AlAsO5Si (P-1)
functional: DFT (r2SCAN)
ρ_calc: 3.42 g cm⁻³
E_coh per atom: 5.68 eV atom⁻¹

AsBiDySbSe6 (P2_1/m)
functional: r2SCAN+rVV10
ρ_calc: 6.13 g cm⁻³
ΔE vs. competing phases: 50 meV atom⁻¹

ordered In0.5Al0.5Te (R3m)
functional: r2SCAN+rVV10
ρ_calc: 4.96 g cm⁻³
ΔE vs. competing phases: 21 meV atom⁻¹
E_coh per atom: 3.28 eV atom⁻¹

Cs3MoO4 (P-1)
functional: r2SCAN+U
ρ_calc: 5.11 g cm⁻³
ΔE vs. competing phases: 27 meV atom⁻¹

B2 AlCo
functional: DFT (r2SCAN)
ρ_calc: 6.27 g cm⁻³
ΔE vs. competing phases: -98 meV atom⁻¹
E_coh per atom: 4.70 eV atom⁻¹
D(EF): 0.18 per eV per atom
experiment: density = 6.04 g/cm³ (given as specific gravity)

Co3Ge4Na3O14 (Cm)
functional: DFT (r2SCAN)
ρ_calc: 4.63 g cm⁻³
ΔE vs. competing phases: 4 meV atom⁻¹
E_coh per atom: 4.75 eV atom⁻¹

AuCdIn (R-3m)
functional: DFT (r2SCAN)
ρ_calc: 10.14 g cm⁻³
ΔE vs. competing phases: -4 meV atom⁻¹
E_coh per atom: 2.56 eV atom⁻¹
D(EF): 0.35 per eV per atom

Au2InLi4Sn (R3m)
functional: DFT (r2SCAN)
ρ_calc: 8.00 g cm⁻³
ΔE vs. competing phases: -1 meV atom⁻¹
E_coh per atom: 2.89 eV atom⁻¹
D(EF): 0.27 per eV per atom

Nb3SiTc4Zn (I4mm)
functional: DFT (PBEsol)
ρ_calc: 9.49 g cm⁻³
ΔE vs. competing phases: 90 meV atom⁻¹
D(EF): 0.45 per eV per atom

Cu2Au2Sn (R-3m)
functional: vdW-DF-cx
ρ_calc: 13.27 g cm⁻³
ΔE vs. competing phases: 86 meV atom⁻¹
D(EF): 0.27 per eV per atom

GeTe2 (P-3m1)
functional: r2SCAN+D4
ρ_calc: 6.67 g cm⁻³
ΔE vs. competing phases: 107 meV atom⁻¹
D(EF): 0.50 per eV per atom

H3Rh (Cmcm)
functional: r2SCAN+rVV10
ρ_calc: 6.08 g cm⁻³
E_coh per atom: 3.09 eV atom⁻¹
D(EF): 0.184 per eV per atom

FeGdO6PbTi (P2_1)
functional: DFT (r2SCAN)
ρ_calc: 7.84 g cm⁻³
E_coh per atom: 5.94 eV atom⁻¹

AgCuO2 (P2_1/c)
functional: DFT (r2SCAN)
ρ_calc: 7.30 g cm⁻³
ΔE vs. competing phases: 25 meV atom⁻¹
E_coh per atom: 3.60 eV atom⁻¹

ordered Hf0.75Ti0.25Pt (Im-3m)
functional: DFT (r2SCAN)
ρ_calc: 16.02 g cm⁻³
ΔE vs. competing phases: 210 meV atom⁻¹
E_coh per atom: 6.77 eV atom⁻¹
D(EF): 0.90 per eV per atom

CsLaTe2 (R-3m)
functional: r2SCAN+rVV10
ρ_calc: 5.10 g cm⁻³
ΔE vs. competing phases: -110 meV atom⁻¹
E_coh per atom: 4.26 eV atom⁻¹

CaGa2O4 (Pmmn), no spin
functional: DFT (r2SCAN)
ρ_calc: 4.90 g cm⁻³
E_coh per atom: 5.14 eV atom⁻¹

YZr2Co2NiSb3 (P3m1)
functional: DFT (r2SCAN)
ρ_calc: 7.73 g cm⁻³
ΔE vs. competing phases: 16 meV atom⁻¹
E_coh per atom: 4.96 eV atom⁻¹

KGeAs (P63mc)
functional: r2SCAN+rVV10
ρ_calc: 3.86 g cm⁻³
ΔE vs. competing phases: 25 meV atom⁻¹
E_coh per atom: 3.09 eV atom⁻¹

LiCa3La3Mg6Au8Te6 (P4/nmm)
functional: DFT (PBEsol)
ρ_calc: 7.87 g cm⁻³
ΔE vs. competing phases: 37 meV atom⁻¹
D(EF): 0.29 per eV per atom

PSSc2 (R-3m)
functional: DFT (r2SCAN)
ρ_calc: 3.47 g cm⁻³
ΔE vs. competing phases: -4 meV atom⁻¹
E_coh per atom: 5.56 eV atom⁻¹
D(EF): 0.37 per eV per atom

Mo5NiSi2 (P-4m2)
functional: DFT (r2SCAN)
ρ_calc: 8.74 g cm⁻³
ΔE vs. competing phases: 194 meV atom⁻¹
E_coh per atom: 5.43 eV atom⁻¹
D(EF): 0.62 per eV per atom

Gd2GeO5 (P21/c)
functional: DFT (r2SCAN)
ρ_calc: 7.10 g cm⁻³
ΔE vs. competing phases: -5 meV atom⁻¹
E_coh per atom: 6.36 eV atom⁻¹
experiment: density = 7.07 g/cm³

HO2Sc4 (P-42m)
functional: r2SCAN+rVV10
ρ_calc: 3.16 g cm⁻³
ΔE vs. competing phases: 202 meV atom⁻¹
E_coh per atom: 5.39 eV atom⁻¹
D(EF): 0.62 per eV per atom